Formula & Symmetry & Theory & Remark & E − E(MoSi$_{2}$-type) [meV per atom] \\
\hline
tungsten silicide (WSi$_{2}$) & Fm$\bar{3}$m & DFT (PBEsol) & doubtful: it includes the strain energy of another functional's geometry & 926.2 \\